Simulation summary

4-atom Mg cluster on CH3-covered Si(111) with full coverage of one CH3 on each top-layer Si atom, putative global minimum, unreacted with the surface | HSE06+D3(BJ)//r²SCAN+rVV10 (remark: the same calculation in r2SCAN+rVV10 missed its lab check) | energy gain per atom on clustering of isolated adatoms (positive if clustering is favourable) 0.26 eV | E_b/n relative to isolated gas-phase atoms (positive = bound) 0.48 eV | energy required to break up into separate 2- and 2-atom clusters on the surface 0.70 eV
supported Pt_5 cluster on the θ-TaN(0001) surface with a complete NH layer in the next N positions, putative global minimum, unreacted with the surface | PBEsol (remark: the same calculation in r2SCAN+rVV10 missed its lab check; a larger cell may hold a lower, longer shape; rests on an intact structure that is metastable against reacting with the surface; an idealized termination) | energy gain per atom on clustering of isolated adatoms (positive if clustering is favourable) 1.83 eV | detachment energy of one atom to an isolated adatom 2.76 eV | E/atom above the bulk metal 2.31 eV | energy required to break up into separate 3- and 2-atom clusters on the surface 3.02 eV
Rh_3 cluster on α-cristobalite SiO2(101) (4.9 NH2/nm²), putative global minimum, unreacted with the surface | r²SCAN+rVV10 (remark: this method missed its lab check; rests on an intact structure that is metastable against reacting with the surface; the surface is metastable, as it has a lower form) | energy gain per atom on clustering of isolated adatoms (positive if clustering is favourable) 0.52 eV | E/atom above the bulk metal 3.04 eV | E_b/n relative to isolated gas-phase atoms (positive = bound) 2.75 eV